Formula & Symmetry & Case & Functional & N↑ − N↓ summed over all Hf atoms [electrons] & N↑ − N↓ summed over all O atoms [electrons] & N↑ − N↓ summed over all Ti atoms [electrons] \\
\hline
monoclinic HfO2 & P21/c & interstitial Ti, charge -1, spin 1/2, about C1 symmetry & HSE06 & 0.32 & 0.21 & 0.47 \\